First-principles data

hexagonal Li2Pt (P6/mmm, hexagonal), (11-20) slab, 12.5 Å film
functional: PBEsol
surface energy per unit area: 0.98 J m-2